Q: What does r2SCAN+rVV10 give for CsHf2Te4 (P2/m)?
A: The mean atomic volume is 37.6 Å³ per atom.

Q: What does r2SCAN+rVV10 give for Ag6Be3SnMoSiTe12 (Cm)?
A: The formation energy from the elements is -0.09 eV per atom.

Q: What does r2SCAN+rVV10 give for a neutral Se vacancy in ordered GeSe0.25S0.75 (P-1) (under selenium-rich conditions)?
A: The formation energy E_f is 2.32 eV.

Task: estimate the r2SCAN+rVV10 result for Cu2CdSiS4 (Pmn21).
Answer: calculated density 4.36 g/cm3, formation energy with respect to competing phases -16 meV atom⁻¹ and E_coh 3.97 eV per atom
In experiments on Cu2CdSiS4 (Pmn21), the density is 4.27 g/cm³ (orthorhombic, X-ray density).

Task: estimate the HSE result for a neutral O vacancy in cubic pyrochlore scandium pyrogermanate.
Answer: change in net spin moment caused by a single vacancy 0.00 Bohr magnetons

Q: What does HSE give for CrVO3 (R3c)?
A: The theoretical E_g is 3.02 eV.

Task: estimate the r2SCAN+U+rVV10 result for Ca2Ni3O8 (C2/m).
Answer: theoretical smallest direct band-gap energy E_g,dir 1.43 eV

Task: estimate the r2SCAN for the defects, against the other code's G0W0 band edges result for Zn2Mo3O8 (P63mc).
Answer: p-type Fermi-level pinning energy relative to the G₀W₀ valence band maximum 0.82 eV and E_CBM(G0W0) − E_F at the n-type doping limit -0.29 eV